Compound  Space group  Functional  Density of states N(E) averaged over approximately EF ± 0.2 eV [states/eV per atom]
Ba₂Al₇Ge  P4̄m2  OFR2  0.218